Computed values

When Pd [Fm-3m] is calculated with WC, the Drude plasma energy ħω_p averaged over directions is 7.080 eV and the orientation-averaged ρλ product is 4.286 10⁻¹⁶ Ω m². As measured, Pd (Fm-3m) has a plasma energy of 6.5 eV (crystalline, Drude range up to 0.16 eV, damping 0.16 eV, optical).